Calculated properties

When the initial uptake of bis(acetylacetonato)dicarbonylruthenium with no inhibitor on bare Ru(0001) compared with AlN(0001) (0.75 ML NH2 and 0.25 ML NH3 on the top-layer Al sites) (precursor partial pressure 10 Pa) is calculated with transition-state theory on rev-vdW-DF2//r2SCAN+rVV10 (no better than guessing on published processes) (remark: this method missed its lab check on sticking probabilities; first steps on ideal surfaces, not a film's selectivity; this approach missed its lab check on selectivity; uptake on AlN may be too high; uptake on Ru(0001) may be too high), the orders of magnitude by which uptake on Ru(0001) is faster than on AlN at 150 °C is 14.6, the orders of magnitude by which uptake on Ru(0001) is faster than on AlN at 250 °C is 12.9 and the orders of magnitude by which uptake on Ru(0001) is faster than on AlN at 350 °C is 11.8.